{"formula": "PtV2S6", "case": "W on the vanadium site in a sheet, site fraction 1/6", "xc": "r2SCAN", "length of lattice vector a [Å]": 3.115, "b [Å]": 17.82, "thickness t measured between outermost atomic centres [Å]": 3.530, "mean distance between the dopant and its 7 nearest neighbours [Å]": 2.436, "ΔA_atom/A_atom [%]": 0.814}